Calculations on a sheet of SnWMoS6 in Cm (2 layers) with HSE06+D3 yield an electron affinity of 4.87 eV.
With GGA-PBEsol, we obtain for the (100) surface of CaMgSi2P4 in I-4 (9.5 Å film) an electron affinity of 4.60 eV.
Calculations on a (100) slab of Ga2Al3As3Sb2 in I-4m2 (8.3 Å film) with HSE yield an electron affinity of 3.89 eV.
With LDA, we obtain for the (11-20) surface of Al4P3As in P3m1 (3.9 Å film) an electron affinity of 3.97 eV.
With r²SCAN, we obtain for a (11-20) slab of MgTiN2 in R-3m (7.5 Å film) an electron affinity of 3.45 eV.
Calculations on the (001) surface of Rb2SrSnTe4 in I-42m (19.9 Å film) with HSE yield an electron affinity of 3.91 eV.
With HSE03, we obtain for a (001) slab of Lu2TiO5 in Cmcm (5.1 Å film) an electron affinity of 1.41 eV.
With vdW-DF-cx, we obtain for the (0001) surface of NiGeO3 in R-3 (4.5 Å film) an electron affinity of 4.50 eV.
Calculations on the (100) surface of CaLa2ThN4 in I4/mmm (12.8 Å film) with r²SCAN yield an electron affinity of 1.69 eV.
Calculations on a nanosheet of Au2BrI with HSE (remark: doubtful) yield an electron affinity of 2.55 eV.
With r²SCAN, we obtain for the (10-11) surface of CaZn2Bi2 in P-3m1 (10.4 Å film) an electron affinity of 3.53 eV.
Calculations on a (100) slab of bismuth triselenide (Bi2Se3) in P2_1/m (21.7 Å film) with r²SCAN yield an electron affinity of 4.47 eV.